DFT results

* diamond cubic silicon, interstitial Ti (Ti(i)), charge +1, spin 3/2, about Td symmetry, nucleus: Si with 4 Si at 2.35 to 2.42 Å and 1 Ti at 2.77 Å, 2.77 Å from the atom with the most spin, mean of 6 alike: HSE06 hybrid DFT (remark: the isotropic part lacks core polarization) isotropic ²⁹Si hyperfine coupling a 0.62 MHz, axial ²⁹Si hyperfine coupling b (A∥ = a + 2b) -3.37 MHz